DFT results

When ZrAl (P4/mmm) (-0.8% uniaxial strain along [001]) is calculated with PBEsol, the cell volume per atom is 19 Å3/atom.